Mg2Al2O5 [R-3m] by r2SCAN -> density 3.17 g/cm^3, signed distance to the hull of all other phases (positive above) 141 meV per atom, E_coh per atom 5.81 eV per atom
Co20Al3B6 [Fm-3m] by r2SCAN -> rigidity modulus 109 GPa, Young's modulus E 280 GPa
Ca2RhSi [Pmc21] by r2SCAN -> magnetic moment per atom 0.00 μB/atom
Ag2AlIO6 [Fm-3m] by r2SCAN+rVV10 -> bulk modulus B 184 GPa
ZrRuO4 [P2_1/c] by r2SCAN -> formation energy per atom -2.40 eV per atom
In2UO6 [Pbcn] by r2SCAN+rVV10 -> bulk modulus B 154 GPa
ZnPtS2 [P2/m] by r2SCAN+rVV10 -> magnetic moment per atom 0.00 μB/atom
Cs6K2AuTl11 [R-3c] by r2SCAN -> density 6.28 g/cm^3, signed distance to the hull of all other phases (positive above) -6 meV per atom, E_coh per atom 1.83 eV per atom
Cr5Ge3C [P63/mcm] by r2SCAN -> density 6.94 g/cm^3, E_coh per atom 4.04 eV per atom, DOS at the Fermi level 0.595 per eV per atom
Ti2VCo3H5 [P4/nmm] by r2SCAN (remark: the magnetic order is undecided) -> max. atomic moment 2.01 μ_B, magnetization 0.71 T, magnitude of the spin polarisation of the Fermi-level density of states 15 %, energy change from FM to the most stable non-FM ordering 0.0 meV per magnetic atom
TiSiOF6 [P21/c] by r2SCAN+rVV10 -> density 3.01 g/cm^3, signed distance to the hull of all other phases (positive above) 13 meV per atom, E_coh per atom 5.47 eV per atom
Sc6Ni8Rh8Si7 [Fm-3m] by r2SCAN -> magnetic moment per atom 0.00 μB/atom
NiAs2S4 [C2/m] by r2SCAN+rVV10 -> calculated energy gap 1.06 eV
Sc6O5 [C2/m] by r2SCAN -> magnetic moment per atom 0.00 μB/atom
MgVMo3N6 [P6_322] by PBEsol -> mean atomic volume 9.8 A^3/atom
Sr2Y2CP2 [P4mm] by r2SCAN -> formation energy per atom -1.09 eV per atom
Cu5O4 [Pmmm] by r2SCAN+U -> max. atomic moment 0.63 μ_B, magnetization 0.00 T, energy change from FM to the most stable non-FM ordering -26 meV per magnetic atom
Ni7Fe22O40 [P2] by r2SCAN+U -> calculated energy gap 1.85 eV
Fe9Co3Pt4 [Pm-3m] by r2SCAN -> mean atomic volume 13.0 A^3/atom
Cd4AsPI2 [I-42m] by r2SCAN+rVV10 -> formation energy per atom -0.33 eV per atom
Cu2Hg2O5 [P1] by r2SCAN+rVV10 -> magnetic moment per atom 0.00 μB/atom
rhombohedral Cr2S3 by r2SCAN -> rigidity modulus 56 GPa, Young's modulus E 133 GPa
Rh4O3 [I4_1/amd] by r2SCAN (remark: the magnetic order is undecided) -> magnetic moment per atom 0.06 μB/atom
Co7Si [Im-3m] by r2SCAN -> formation energy per atom -0.11 eV per atom